Calculations on an O atom (bonded to 2 Ga and 1 Zn; 3.43 Å from the defect) at an O vacancy with one H 4.2 Å away (charge -1; as H on metal; the missing O was bonded to 4 Zn; the metals nearest to the vacant site are Zn at 1.5 Å, Zn at 1.7 Å, In at 2.1 Å, Zn at 2.7 Å and Zn at 3.3 Å) in a-InGaZnO (In:Ga:Zn = 1:1:4) with HSE06 on r2SCAN geometries (remark: such values missed their lab check; a learned potential made the glass; it may ionize in a larger cell; metals trap two of the electrons, and in HSE06 such forms are almost never as stable as charge +1) yield a quadrupole coupling C_Q of ¹⁷O of 5.16 MHz.
Calculations on an O atom (bonded to 3 Ga; 3.24 Å from the defect) at interstitial H (charge -1; as a hydroxyl; nearest metals Ga at 2.3 Å, Ga at 2.5 Å, Ga at 2.6 Å, Zn at 2.7 Å and Ga at 2.9 Å) in amorphous Ga-Zn-O with Ga:Zn = 5:1 with LAK on r2SCAN geometries (remark: such values missed their lab check; a learned potential made the glass; metals trap two of the electrons) yield a quadrupole coupling C_Q of ¹⁷O of 4.16 MHz.
Calculations on an O atom (bonded to 1 In and 2 Ga; 3.33 Å from the defect) at an O vacancy holding one H (charge +1; as H on metal; the missing O was bonded to 1 In and 2 Ga; nearest metals Ga at 1.7 Å, In at 2.2 Å, Ga at 2.8 Å, Ga at 3.0 Å and Ga at 3.3 Å) in amorphous In-Ga-O with In:Ga = 1:5 with HSE06 on r2SCAN geometries (remark: such values missed their lab check; a learned potential made the glass; includes a lasting rearrangement of the glass) yield a quadrupole coupling C_Q of ¹⁷O of 6.33 MHz.
Calculations on an O atom (bonded to 4 In and 1 Zn at 2.10 to 2.53 Å) in a-InGaZnO (In:Ga:Zn = 2:1:3) (defect-free quenched configuration #7) with HSE06 on r2SCAN geometries (remark: such values missed their lab check; a learned potential made the glass) yield a quadrupole coupling C_Q of ¹⁷O of -0.91 MHz.
Calculations on an O atom (bonded to 1 In and 2 Ga; 2.47 Å from the defect) at an O vacancy (charge 0; the missing O was bonded to 2 In and 2 Ga; nearest metals Ga at 1.5 Å, In at 1.8 Å, In at 2.2 Å, Ga at 2.5 Å and Ga at 3.7 Å) in amorphous In-Ga-O with In:Ga = 1:2 with r²SCAN (remark: such values missed their lab check; a learned potential made the glass) yield a quadrupole coupling C_Q of ¹⁷O of 4.82 MHz and a field-gradient asymmetry η of 0.41.
With HSE06 on r2SCAN geometries, we obtain for an O atom (bonded to 4 In at 2.10 to 2.37 Å) in amorphous In-Ga oxide (In:Ga = 3:1) (defect-free, quenched sample 5) (remark: such values missed their lab check; a learned potential made the glass) a quadrupole coupling C_Q of ¹⁷O of 2.71 MHz.
Calculations on an O atom (bonded to 3 In and 1 Zn; 3.25 Å from the defect) at an O vacancy (charge 0; the missing O was bonded to 3 In and 1 Zn; nearest metals Zn at 1.5 Å, In at 2.1 Å, In at 2.1 Å, In at 2.6 Å and In at 3.5 Å) in amorphous In-Ga-Zn oxide (In:Ga:Zn = 2:1:1) with HSE06 on r2SCAN geometries (remark: such values missed their lab check; a learned potential made the glass; it may ionize in a larger cell) yield a quadrupole coupling C_Q of ¹⁷O of 2.92 MHz.
With HSE06 on r2SCAN geometries, we obtain for an O atom (bonded to 1 In and 2 Ga; 2.95 Å from the defect) at an O vacancy with one H 3.4 Å away (charge -1; as H on metal; the missing O was bonded to 1 Ga and 3 Zn; the metals nearest to the vacant site are Zn at 1.5 Å, Ga at 1.6 Å, Zn at 2.8 Å, Zn at 3.3 Å and Zn at 3.4 Å) in a-InGaZnO (In:Ga:Zn = 1:1:2) (remark: such values missed their lab check; a learned potential made the glass; metals trap two of the electrons, and in HSE06 such forms are almost never as stable as charge +1) a quadrupole coupling C_Q of ¹⁷O of 6.07 MHz.